{"formula": "triclinic ZnIn₃PTe₄", "sg": "#1", "xc": "LDA", "average volume per atom [Å³/atom]": 30}
{"formula": "tetragonal GeO", "sg": "#129", "xc": "LDA", "average volume per atom [Å³/atom]": 13}
{"formula": "tetragonal InGa₂PAs₂", "sg": "#119", "xc": "PET-OMat-S+D3(BJ) (machine-learned potential)", "average volume per atom [Å³/atom]": 24}
{"formula": "tetragonal PdAuSn₄", "sg": "#123", "xc": "GGA-PBEsol", "average volume per atom [Å³/atom]": 24}
{"formula": "tetragonal Fe₂CoGe", "sg": "#123", "xc": "HSE06", "remark": "doubtful", "average volume per atom [Å³/atom]": 13}
{"formula": "rhombohedral Lu₂AsBi", "sg": "#166", "xc": "r²SCAN+SOC", "average volume per atom [Å³/atom]": 26}
{"formula": "AlYZn4", "sg": "P6/mmm", "xc": "MACE-MPA-0 (machine-learned potential)", "average volume per atom [Å³/atom]": 18}
{"formula": "MgZr2Au3", "sg": "P4/mmm", "xc": "GGA-PBEsol", "average volume per atom [Å³/atom]": 18}